Calculated properties

When SiH₃CH₃(ads) on Si-terminated t-MoSi₂(112) (Mo precoverage = 19.4 nm⁻²) (surface cell area 1.24 nm²) is calculated with optB88-vdW//rev-vdW-DF2 (remark: the same calculation in rev-vdW-DF2 missed its lab check on clean surfaces; an adsorbed state may be short-lived; it may split as it lands), the adsorption energy ΔE_ads (exothermic negative) is -2.08 eV.

We ran RPBE//rev-vdW-DF2 on an atom of iodine bound to the aluminum-terminated (110) face of Al₃Ti already covered with 5.7 Al(CH₃) units per square nanometer (surface cell area 1.4 nm²) (remark: the same calculation in rev-vdW-DF2 missed its lab check on clean surfaces; the layer has a lower arrangement that the search missed; the search may have missed a lower arrangement of the layer) and found that its adsorption energy ΔE_ads (exothermic negative) is -2.06 eV and its shift in adsorption energy vs. the clean surface (positive if weaker) is 0.24 eV.

When Zr(NEtMe)4 adsorbed on Si(111), with one Cl on each top Si atom (not dissociated, surface concentration 0.65E14 cm-2) is calculated with RPBE-D3//r2SCAN+rVV10 (remark: not checked against measurements; the gap nearly closes, so it's sensitive to the cell and method), the adsorbate binding energy E_b (more negative = stronger binding) is -0.66 eV.

We ran rev-vdW-DF2 on Si2Cl6 adsorbed on Si-terminated IrSi(011) (axes b < a < c) precovered with 3.8 PF3 per nm² (surface cell area 1.57 nm²) (remark: this method missed its lab check on clean surfaces) and found that its adsorption energy ΔE_ads (exothermic negative) is -0.51 eV and its shift in adsorption energy vs. the clean surface (positive if weaker) is 0.05 eV.

When AlH₃(N(CH₃)₃) on the Rh(111) surface at an Al precoverage of 11.9 per nm² (surface cell area 1.01 nm²) is calculated with optB88-vdW//rev-vdW-DF2 (remark: the same calculation in rev-vdW-DF2 missed its lab check on clean surfaces; the search may have missed a lower arrangement of the layer), the adsorption energy ΔE_ads (exothermic negative) is -1.66 eV.

When fluorine adatom on Si-terminated Mo₃Si(110) bearing 5.9 preadsorbed fluorine atoms per square nanometre (surface cell area 1.35 nm²) is calculated with rev-vdW-DF2 (remark: this method missed its lab check on clean surfaces), the adsorption energy ΔE_ads (exothermic negative) is -4.41 eV and the shift in adsorption energy vs. the clean surface (positive if weaker) is 0.68 eV.

We ran rev-vdW-DF2 on N₂ on CO-precovered Ru(0001) (9.8 CO/nm²) (surface cell area 1.02 nm²) (remark: this method missed its lab check on clean surfaces) and found that its adsorption energy ΔE_ads (exothermic negative) is -0.69 eV and its shift in adsorption energy vs. the clean surface (positive if weaker) is 0.05 eV.

We ran RPBE//rev-vdW-DF2 on Ir(CH₂CHCH₂)₃ on CO-precovered Ir(111) (5.6 CO/nm²) (surface cell area 1.61 nm²) (remark: the same calculation in rev-vdW-DF2 missed its lab check on clean surfaces) and found that its adsorption energy ΔE_ads (exothermic negative) is 0.56 eV.

When Ni(Me-amd)2 adsorbed on Al/Ni-terminated NiAl(110) precovered with 12.2 Al per nm² (1.64 nm² cell, Me-amd: N,N'-dimethylacetamidinate) is calculated with RPBE//rev-vdW-DF2 (remark: the same calculation in rev-vdW-DF2 missed its lab check on clean surfaces; the surface itself rearranges; an adsorbed state may be short-lived), the adsorption energy ΔE_ads (exothermic negative) is -2.75 eV and the shift in adsorption energy vs. the clean surface (positive if weaker) is -1.77 eV.

When MeOH adsorbed on α-quartz SiO2(10-10) with 7.6 vicinal silanols per nm² (not dissociated, surface concentration 0.76E14 cm-2) is calculated with rev-vdW-DF2//r2SCAN+rVV10 (remark: the same calculation in r2SCAN+rVV10 missed its lab check), the adsorbate binding energy E_b (more negative = stronger binding) is -0.71 eV.

We ran HSE06-D3//r2SCAN+rVV10 on SiMe4 adsorbed on Ge(100)-(2×1), with one OH and one H on each dimer, and every OH on the same side of the row (not dissociated, surface concentration 0.78E14 cm-2) (remark: not checked against measurements) and found that its adsorbate binding energy E_b (more negative = stronger binding) is -0.45 eV.

When (CH₃)₃CNH₂ on C₆H₆-precovered Mo(110) (1.7 C₆H₆/nm²) (surface cell area 1.75 nm²) is calculated with r2SCAN+rVV10//rev-vdW-DF2 (remark: the same calculation in rev-vdW-DF2 missed its lab check on clean surfaces), the adsorption energy ΔE_ads (exothermic negative) is -1.22 eV.